First-principles data

## Cs2Li2TiO4 in P-1
G₀W₀@r2SCAN, before the exciton results
calculated QP gap Eg (G₀W₀, no e–h interaction): 6.51 eV

## FeAl3 (iron trialuminide) in P42/mnm, (111)-oriented surface
the study of adsorption in BEEF-vdW (on RPBE's structures) results
σ_BEEF-vdW(ΔE_ads(O)): 0.35 eV
σ_BEEF-vdW(ΔE_ads(N)): 0.40 eV
σ_BEEF-vdW(ΔE_ads(N) − ΔE_ads(O)): 0.20 eV

## Zr2C (dizirconium carbide) in R-3m
r²SCAN results
density: 6.21 g cm⁻³
cohesive energy of the solid: 7.05 eV/atom
electronic DOS g(EF): 0.525 per eV per atom

## SrAg2GeS4 in I222
HSE06 results
volume: 22.9 Å³ per atom

## Ac3N2 in R-3m
r2SCAN+D4 results
bulk modulus B0: 54 GPa

## Zr3CAs in Cmcm, (010) surface, slab: large
the study of adsorption in BEEF-vdW (on RPBE's structures) results
σ_BEEF-vdW(ΔE_ads(H)): 0.10 eV

## KPt2In3 in C2/m
r²SCAN results
bulk modulus B0: 70 GPa

## Bi4As2Se3 in P-3m1
r2SCAN+rVV10 results
E_form: -0.23 eV/atom

## β-Mn-type Mo3Al2C
r²SCAN results
volume: 13.4 Å³ per atom

## HgCd2S3 in Cc
r2SCAN+rVV10 results
E_form: -0.59 eV/atom

## Ba2GeN in Pnma, neutral N vacancy
r²SCAN results
total magnetic moment change ΔM upon vacancy formation: -0.67 Bohr magnetons

## Zr2TaC2 in C2/c
PBEsol results
bulk modulus B0: 193 GPa